DFT results

Q: What does rMS-RPBEl give for BaAg₂HfSe₄(001) surface [I222] (8.5 Å film)?
A: The CBM depth below vacuum is 3.5 eV.

Q: What does vdW-DF3-opt1 give for CsBF₄(010) surface [Pnma] (8.7 Å film)?
A: The CBM depth below vacuum is 1.6 eV.

Task: estimate the HISS result for a 2D slab of SiAs₂.
Answer: CBM depth below vacuum 3.6 eV

Task: estimate the HSE06 hybrid DFT result for phosphorus replacing sulfur (P_S) in a sheet of MoSSe (1 in 12) (remark: doubtful).
Answer: CBM depth below vacuum 5.5 eV

Q: What does r2SCAN meta-GGA give for AgGaTe₂(112̄0) surface [R3m] (8.9 Å film)?
A: The CBM depth below vacuum is 4.3 eV.

Q: What does r2SCAN meta-GGA give for a (110) film of RaTe (about 13 Å thick, with Sr for the outermost Ra)?
A: The CBM depth below vacuum is 2.7 eV.

Task: estimate the MS0 result for ordered In₀.₈Ga₀.₂As(100) surface [I4̄] (19.0 Å film).
Answer: CBM depth below vacuum 3.8 eV

Task: estimate the vdW-DF3-opt2 result for Sr₂SiF₈(001) surface [C2/m] (4.4 Å film).
Answer: CBM depth below vacuum 2.1 eV

Task: estimate the r2SCAN meta-GGA result for CuInS₂(110) surface [Pnma] (9.2 Å film).
Answer: CBM depth below vacuum 4.7 eV
Measurements on CuInS2 (chalcopyrite, I-42d) find an electron affinity of 4.04 eV.

Q: What does BEEF-vdW give for the (100) surface of Cs2SrPb2Se4 [C2/m] (8.3 Å film)?
A: The CBM depth below vacuum is 3.1 eV.

Q: What does r2SCAN meta-GGA give for ordered Cd₀.₄Zn₀.₆S(010) surface [Cm] (3.9 Å film)?
A: The CBM depth below vacuum is 3.4 eV.

Q: What does DFT (PBEsol) give for the (100) surface of Ga2BAs2Sb [Imm2] (9.7 Å film)?
A: The CBM depth below vacuum is 4.3 eV.